Computed values

r2SCAN+rVV10 predicts that the reaction O-H* + Ru(tmm)(CO)3 → O-Ru(CO)3(tmm·H)* (Ru(tmm)(CO)3 = tricarbonyl(trimethylenemethane)ruthenium) on hydroxylated rutile SnO2 (110) slab with 4.7 terminal OH/nm² and 4.7 bridging OH/nm² (1.29 nm² cell) (remark: other bonds change too; sensitive to the slab's thickness) has a Bader charge of the reacting O atom at the transition state of -1.24 e, a Bader charge of the reacting H atom at the transition state of 0.25 e, a Bader charge of the reacting Ru atom at the transition state of 0.96 e and a Bader charge of the reacting C atom at the transition state of -0.21 e. r2SCAN+rVV10 gives the reaction Mo(MeCp)(CO)2(NO) → Mo(MeCp)(CO)(NO)* + CO (Mo(MeCp)(CO)2(NO) = dicarbonyl(methylcyclopentadienyl)(nitrosyl)molybdenum) at a full inhibitor layer of acetic acid (bound by AcOH + OH* → C2H3O2* + H2O; 3.4 per nm²), less one molecule per cell, on amorphous SiO2 surface bearing 4.1 OH groups per nm² (1.45 nm² cell) (remark: an unconfirmed saddle; one patch of a glass that a learned potential made; the slab has a lower form) a Bader charge of the reacting O atom at the transition state of -1.68 e, a Bader charge of the reacting Mo atom at the transition state of 1.49 e and a Bader charge of the reacting C atom at the transition state of 1.06 e. r2SCAN+rVV10 predicts that the reaction Ru(tmm)(CO)3 → RuC7H6O3* (in which the surface's O-H bond parts; Ru(tmm)(CO)3 = tricarbonyl(trimethylenemethane)ruthenium) at a full inhibitor layer of (dimethylamino)trimethylsilane (bound by SiMe3(NMe2) + H* → SiC3H9* + C2H7N; 2.8 per nm²), less one molecule per cell, on hydroxyl-covered wurtzite ZnO(0001) (bridging OH coverage 5.6 nm⁻²) (1.44 nm² cell) (remark: the polar slab has an unscreened field) has a Bader charge of the reacting O atom at the transition state of -1.20 e, a Bader charge of the reacting H atom at the transition state of 0.42 e and a Bader charge of the reacting C atom at the transition state of 1.36 e. r2SCAN+rVV10 predicts that the reaction O-[C5H10F3Si]* + MoO2Cl2 → O-MoO2Cl* + [C5H10F3Si]Cl at a full inhibitor layer of (dimethylamino)dimethyl(3,3,3-trifluoropropyl)silane (bound by SiMe2(C2H4CF3)(NMe2) + H* → SiC5H10F3* + C2H7N; 1.8 per nm²), less one molecule per cell, on amorphous Al2O3 surface bearing 7.2 OH groups per nm² (1.11 nm² cell) (remark: one patch of a glass that a learned potential made; the slab has a lower form) has a Bader charge of the reacting O atom at the transition state of -1.44 e, a Bader charge of the reacting Si atom at the transition state of 2.92 e, a Bader charge of the reacting Mo atom at the transition state of 2.59 e and a Bader charge of the reacting Cl atom at the transition state of -0.65 e. r2SCAN+rVV10 predicts that the reaction O-[C5H10F3Si]* + Hf(NMe2)4 → O-Hf(NMe2)3* + [C5H10F3Si]NMe2 (Hf(NMe2)4 = tetrakis(dimethylamido)hafnium) at a full inhibitor layer of (dimethylamino)dimethyl(3,3,3-trifluoropropyl)silane (bound by SiMe2(C2H4CF3)(NMe2) + H* → SiC5H10F3* + C2H7N; 1.7 per nm²), less one molecule per cell, on amorphous HfO2 with 6.7 OH per nm² (1.19 nm² cell) (remark: an unconfirmed saddle; one patch of a glass that a learned potential made) has a Bader charge of the reacting O atom at the transition state of -1.33 e, a Bader charge of the reacting Si atom at the transition state of 2.93 e, a Bader charge of the reacting Hf atom at the transition state of 2.49 e and a Bader charge of the reacting N atom at the transition state of -1.42 e. r2SCAN+rVV10 gives the reaction Co(C5H5)* + H2 → CoH(C5H5)* + H* (with that H on an atom that held the fragment) on Cu2O(100) with 5.6 bridging OH per nm² (a model of copper's native oxide), carrying the product of O-H* + CoCp2 → O-Co(C5H5)* + CpH (1.43 nm² cell) (remark: the precursor's own reaction is doubtful) a Bader charge of the reacting O atom at the transition state of -1.16 e and a Bader charge of the reacting Co atom at the transition state of 0.81 e. r2SCAN+rVV10 gives the reaction O-H* + MoO2Cl2 → O-MoO2Cl* + HCl at a full inhibitor layer of aniline (bound by aniline + OH* → C6H6N* + H2O; 3.6 per nm²), less one molecule per cell, on wurtzite CoO(0001) with 5.7 bridging OH per nm² (a model of native cobalt oxide) (1.40 nm² cell) (remark: the reference layer relaxed to a lower form) a Bader charge of the reacting O atom at the transition state of -1.18 e, a Bader charge of the reacting H atom at the transition state of 0.57 e, a Bader charge of the reacting Mo atom at the transition state of 2.52 e and a Bader charge of the reacting Cl atom at the transition state of -0.69 e. r2SCAN+rVV10 predicts that the reaction Ru(dmbd)(CO)3 → RuC9H10O3* (in which the surface's O-H bond parts; Ru(dmbd)(CO)3 = tricarbonyl(2,3-dimethylbutadiene)ruthenium) on La2O3(0001) (hexagonal, hydroxylated, 10.0 OH/nm²) (1.20 nm² cell) (remark: the slab has a lower form; the surface has many forms, and lower ones may exist) has a Bader charge of the reacting O atom at the transition state of -1.23 e, a Bader charge of the reacting H atom at the transition state of 0.60 e and a Bader charge of the reacting C atom at the transition state of 1.03 e. r2SCAN+rVV10 predicts that the reaction [C6H5O3P]H* + MoCl5 → [C6H5O3P]MoCl4* + HCl at a full inhibitor layer of phenylphosphonic acid (bound by PhPO3H2 → PC6H6O3* + ½ H2; 4.5 per nm²), less one molecule per cell, on clean TiN(100) surface (1.78 nm² cell) (remark: an unconfirmed saddle) has a Bader charge of the reacting O atom at the transition state of -1.49 e, a Bader charge of the reacting H atom at the transition state of 0.37 e, a Bader charge of the reacting Mo atom at the transition state of 1.96 e and a Bader charge of the reacting Cl atom at the transition state of -0.31 e. r2SCAN+rVV10 predicts that the reaction Ru(cymene)(chd·H)* + H2 → RuH(cymene)(chd·H)* + H* (with that H on an atom that held the fragment) on O-Ru(cymene)(chd·H)*-decorated amorphous Ta2O5 (4.7 OH per nm²), made by O-H* + Ru(cymene)(chd) → O-Ru(cymene)(chd·H)* (1.27 nm² cell) (remark: one patch of a glass that a learned potential made; the slab has a lower form) has a Bader charge of the reacting O atom at the transition state of -1.08 e and a Bader charge of the reacting Ru atom at the transition state of 0.84 e. r2SCAN+rVV10 gives the reaction O-[C5H13O2Si]* + MoCl5 → O-MoCl4* + [C5H13O2Si]Cl at a full inhibitor layer of trimethoxy(propyl)silane (bound by Si(nPr)(OMe)3 + H* → SiC5H13O2* + CH4O; 2.0 per nm²), less one molecule per cell, on amorphous WO3 surface bearing 4.1 OH groups per square nanometer, a model of the native oxide on W metal (1.46 nm² cell) (remark: an unconfirmed saddle; one patch of a glass that a learned potential made) a Bader charge of the reacting O atom at the transition state of -0.99 e, a Bader charge of the reacting Si atom at the transition state of 3.10 e, a Bader charge of the reacting Mo atom at the transition state of 2.23 e and a Bader charge of the reacting Cl atom at the transition state of -0.66 e. r2SCAN+rVV10 gives the reaction [C2H3O2]* + Ru(acac)2(CO)2 → [C2H3O2]Ru(acac)2(CO)* + CO (Ru(acac)2(CO)2 = bis(acetylacetonato)dicarbonylruthenium) at a full inhibitor layer of acetic acid (bound by AcOH → C2H3O2* + ½ H2; 7.6 per nm²), less one molecule per cell, on clean Ru(0001) (1.57 nm² cell) (remark: an unconfirmed saddle) a Bader charge of the reacting O atom at the transition state of -1.20 e, a Bader charge of the reacting Ru atom at the transition state of 1.39 e and a Bader charge of the reacting C atom at the transition state of 1.21 e. r2SCAN+rVV10 gives the reaction [C2H3O2]* + CoCp(CO)2 → [C2H3O2]Co(C5H5)(CO)* + CO (CoCp(CO)2 = dicarbonyl(cyclopentadienyl)cobalt) at a full inhibitor layer of acetic acid (bound by AcOH → C2H3O2* + ½ H2; 6.7 per nm²), less one molecule per cell, on clean Cu(111) (1.48 nm² cell) (remark: its electronic state is in doubt) a Bader charge of the reacting O atom at the transition state of -1.24 e, a Bader charge of the reacting Co atom at the transition state of 0.93 e and a Bader charge of the reacting C atom at the transition state of 1.16 e. r2SCAN+rVV10 predicts that the reaction C6H9* + H2O → BuCCH + OH* at a full inhibitor layer of 1-hexyne (bound by BuCCH → C6H9* + ½ H2; 5.4 per nm²) on clean W(110) (1.48 nm² cell) has a Bader charge of the reacting O atom at the transition state of -1.21 e and a Bader charge of the reacting H atom at the transition state of 0.50 e. r2SCAN+rVV10 predicts that the reaction Ru(dmbd)(CO)3 → Ru(dmbd)(CO)2* + CO (Ru(dmbd)(CO)3 = tricarbonyl(2,3-dimethylbutadiene)ruthenium) on amorphous Si2N2O with 1.7 NH2, 3.4 OH and 3.4 NH per nm² (1.18 nm² cell) (remark: one patch of a glass that a learned potential made; the slab has a lower form) has a Bader charge of the reacting O atom at the transition state of -1.46 e, a Bader charge of the reacting Ru atom at the transition state of 0.86 e and a Bader charge of the reacting C atom at the transition state of 1.05 e. r2SCAN+rVV10 gives the reaction [C6H12BO2]* + Ru(tmm)(CO)3 → [C6H12BO2]Ru(tmm)(CO)2* + CO (Ru(tmm)(CO)3 = tricarbonyl(trimethylenemethane)ruthenium) at a full inhibitor layer of pinacolborane (bound by HBpin + H* → BC6H12O2* + H2; 1.7 per nm²), less one molecule per cell, on a-Si3N4 with 4.3 NH2/nm² and 4.3 NH/nm² (1.16 nm² cell) (remark: one patch of a glass that a learned potential made; the slab has a lower form) a Bader charge of the reacting O atom at the transition state of -1.33 e, a Bader charge of the reacting Ru atom at the transition state of 0.88 e and a Bader charge of the reacting C atom at the transition state of 1.15 e.